Simulation summary

At the r2SCAN+rVV10 level, half-Heusler MgPdSb shows a net magnetization of 0.0 Bohr magnetons per atom. According to r2SCAN+rVV10, the (101) surface of LaNbO4 [#60] has a surface energy of 0.9 J/m^2. According to r²SCAN, TaCoNi2 [#63] has a highest magnetic moment on any atom of 1.05 Bohr magnetons, a volume magnetization μ_0M of 0.00 T, an absolute DOS spin polarization at E_F of 0.00 % and an E(lowest non-FM order) − E(FM) of -31.7 meV per magnetic atom. According to GGA-PBEsol, the (001) surface of TaWAu [#129] has a surface energy of 1.9 J/m^2. According to r²SCAN, the (211) surface of BaAg2GeS4 [#121] has a surface energy of 0.5 J/m^2. According to r2SCAN+rVV10, Ba2MgIr2 [#12] has a formation enthalpy of 0.0 eV per atom. According to GGA-PBEsol, Zr4BN [Imma] has a net magnetization of 0.0 Bohr magnetons per atom. At the r²SCAN level, the (100) surface of Zr2CO [#141] shows a vacuum work function of 2.3 eV.